DFT results

| Formula | Space group | System | Theory | Remark | Result |
|---|---|---|---|---|---|
| reaction Ru(C6H6)(chd)* + O* → Ru(cyclo[CH2CHCHCHCHCH])(C6H6)* + OH* on Ru(10-15) precovered with 5.9 O per nm² | - | 1.69 nm² cell, chd: 1,3-cyclohexadiene | harmonic transition-state theory on rev-vdW-DF2 | this method missed its lab check on clean surfaces' barriers; the layer rearranges into a higher form than its reference, and a lower one may exist; an adsorbate's ring lies on the surface, and has nearly left its metal; the barrier may be far too high, as the path may not begin at the reactant's lowest pose; the search may have missed a lower arrangement of the layer; may be too fast, as any rise to the separated fragments isn't counted | log10(k$_f$/s⁻¹) at 200 °C, per site at unit coverages -3.9; log10(k$_f$/s⁻¹) at 300 °C, per site at unit coverages -0.9; log10(k$_f$/s⁻¹) at 400 °C, per site at unit coverages 1.2 |
| the reaction Rh(CH2CHCH2)(CO)2* → Rh(CH2CHCH2)(CO)* + CO* on Si-terminated MnP-type RhSi(011) (axes b < a < c) precovered with 12.6 H per nm² | - | 1.58 nm² cell | optB88-vdW//rev-vdW-DF2 | the same calculation in rev-vdW-DF2 missed its lab check on clean surfaces' barriers; the surface itself rearranges; the layer rearranges into a higher form than its reference, and a lower one may exist; no saddle was found on the path; the clean surface's value is doubtful | peak energy shift ΔE$_{peak}$ vs. the clean surface (proposed path, gas-referenced energies) 1.83 eV |
| N replacing O near the interface of an amorphous HfO$_2$ layer on amorphous InGa$_3$Zn$_2$O$_8$ | - | d = 1.5 Å from interface 1 into a-InGa$_3$Zn$_2$O$_8$, first shell 2 Ga / 1 Hf | HISS | one site in one model; a metastable level in HSE06; the same calculation in HSE06 missed its lab check | 0/-1 CTL referenced to the VBM of amorphous InGa$_3$Zn$_2$O$_8$ 2.73 eV |
| antiferrodistortive SrTiO$_3$ | - | Co substituting for Ti (Co$_{Ti}$), N↑ − N↓ equivalent to 4 μB at q = -1 and 3 μB at q = -2 | DD-r2SCAN + one-dimensional multiphonon theory with HSE06 coupling | a real capture probably passes through an excited state; depends on the cell's size; may include a distortion of the host itself; such values missed their lab check badly, and real capture can be far faster | direct non-radiative multiphonon capture cross-section for electrons at 300 K, defect initially in charge state -1 8e-17 cm² |
| reaction Al(CH3CH(CH2)CH3)3* + Ni(tmeda)Cl2* → Al(CH3CH(CH2)CH3)3Cl* + Ni(tmeda)Cl* on Al-terminated Ni2Al3(10-11) | - | tmeda: tetramethylethylenediamine | optB88-vdW//rev-vdW-DF2 | the same calculation in rev-vdW-DF2 missed its lab check; the barrier may be far too high, as the path may not begin at the reactant's lowest pose; only an estimate, as no saddle converged | activation barrier from reactants adsorbed at infinite separation 0.33 eV |
| reaction Al(hfac)(CH3)2* → Al(hfac)(CH3)* + CH3* on Al/Cu-terminated θ-CuAl2(101) | - | hfac: hexafluoroacetylacetonate | rev-vdW-DF2 | this method missed its lab check; the barrier may be far too high, as the top wasn't joined to the reactant; no saddle, as the path falls straight to the products | top of the proposed energy profile, referenced to the adsorbed reactant 0.85 eV; highest energy on the proposed pathway, relative to the vapor-phase reactant -0.91 eV |
| Sn on W's site beside an adatom of H in free-standing monolayer 2H-WS2 | - | - | HSE06 | the same atoms are lower as another defect; such values missed their lab check | charge-state transition level (+/0) referenced to the VBM 0.36 eV; charge-state transition level (+/0) under the CBM 2.00 eV; ε(+1/0) − E$_{vac}$ -5.76 eV; charge-state transition level (0/-) referenced to the VBM 1.20 eV; charge-state transition level (0/-) under the CBM 1.16 eV; ε(0/-1) − E$_{vac}$ -4.91 eV |
| Si2 Zr1 | No. 63 | Ca substituting for Si (Ca$_{Si}$), energetically preferred site among the inequivalent ones | optB86b-vdW on r2SCAN geometries | not checked against measurements | defect formation energy of dissolved Ca, chemical potentials fixed by bulk Ca and bulk Si 1.98 eV |
| MgZnO$_2$ (Pmc2₁) with 12.5% Nb substitution for Mg (2.6×10²¹ cm⁻³) | - | ordered alloy supercell, periodic charge-neutral doping, pristine r2SCAN lattice constants, SOC not included | HSE06 on r2SCAN geometries | not checked against measurements | theoretical undoped host band gap 3.845 eV |
| ZrSiO4 | I41/amd | interstitial H next to interstitial H, charge 0, C2 symmetry, local vibrational mode: the 2nd highest of 2, mainly a rattling of the whole H2 molecule | RPBE at r2SCAN's lattice | - | vibrational frequency in the harmonic approximation 1146 cm⁻¹ |
| Mo(N(CH3)2)4 adsorbed on Si-terminated tetragonal MoSi2(112) | - | - | detailed balance with unit sticking on optB88-vdW//rev-vdW-DF2 | the same calculation in rev-vdW-DF2 missed its lab check on binding energies; some starts fell apart, so it may be short-lived | log10(k$_{des}$/s⁻¹) at 200 °C -9.1; log10(k$_{des}$/s⁻¹) at 300 °C -3.5; log10(k$_{des}$/s⁻¹) at 400 °C 0.4 |
| Ti-site co-substituted CaTiO$_3$ perovskite (1 In + 1 Ta, 8-f.u. cell) | - | most stable configuration found, fully relaxed, P1 symmetry, pseudocubic a ≤ b ≤ c | PBEsol | not checked against measurements; the cell is polar, so this may be a frozen ferroelectric's response; includes local shifts around the defects | ionic polarisation (point-charge model, formal valences) 10.2 μC cm⁻² |
| SiH$_2$I$_2$(a) → SiH$_2$I(a) + I(a) on Si-terminated Mo$_3$Si(110) predosed to a coverage of 7.4 Br atoms/nm² | - | A = 1.35 nm² | harmonic transition-state theory on RPBE//rev-vdW-DF2 | the layer rearranges into a higher form than its reference, and a lower one may exist; the reactant is unbound in this method, so this means little | log₁₀ of the forward rate constant k$_f$ (s⁻¹) at 200 °C -18.3; log₁₀ of the forward rate constant k$_f$ (s⁻¹) at 300 °C -12.9; log₁₀ of the forward rate constant k$_f$ (s⁻¹) at 400 °C -9.2 |
| diamond cubic Si | - | Re substitutional (Re$_{Si}$), charge state -1 | PBEsol (partly with r2SCAN force constants) + T-matrix | not checked against measurements; from a small supercell, whose images affect the defect strongly | lowest phonon scattering resonance frequency (sharp or broad) from phase-shift analysis 2.1 THz |
| abstraction Ga(C$_2$H$_5$)$_3$(g) + Br(g) → Ga(CH$_3$CH)(C$_2$H$_5$)$_2$(g) + HBr(g) | - | - | transition-state theory with Eckart tunneling on r2SCAN-D4//ωB97X-D3(BJ) | a lower saddle may exist; the pair may be trapped as a complex | base-10 logarithm of the limiting high-pressure rate constant k$_∞$ in cm³ molecule⁻¹ s⁻¹ at 100 °C -10.3; base-10 logarithm of the limiting high-pressure rate constant k$_∞$ in cm³ molecule⁻¹ s⁻¹ at 200 °C -10.4; base-10 logarithm of the limiting high-pressure rate constant k$_∞$ in cm³ molecule⁻¹ s⁻¹ at 300 °C -10.4; base-10 logarithm of the limiting high-pressure rate constant k$_∞$ in cm³ molecule⁻¹ s⁻¹ at 400 °C -10.4 |
| hydrogen-passivated Si$_{0.5}$Ge$_{0.5}$(100)-2×1 surface with a single H bonded to every dimer atom | - | etch step (*GeH)(*Si)2Si(OH) + H2O(g) → (*Si)2Si(OH)2 + *GeH2 (H2O breaking the Si-Ge dimer bond), target Si bound before the step to O at 1.66 Å, Ge at 2.47 Å and two Si neighbours at 2.35 and 2.36 Å, 2.47 Å bond severed, in-plane cell area 1.22 nm² | HSE06-D3(BJ)//r2SCAN+rVV10 | not checked against measurements; one random arrangement of the alloy | E$_{ads}$ = E(surface + reactant) − E(surface) − E(reactant) -0.48 eV |